DFT results

Crystal  Case  Functional  Remark  Shortest Zn-Cu distance [Å]  Shortest Zn-Al distance [Å]  Bader charge of the Zn solute [e]  Expansion normal to the boundary, relative to the clean one [Å]
Zn substituted on the Cu site at the (211) twin boundary in CuAl2 (θ phase)  solute coverage 2.71 atoms/nm²  r²SCAN  may include another fault beside the boundary  2.37  2.61  -0.77  0.05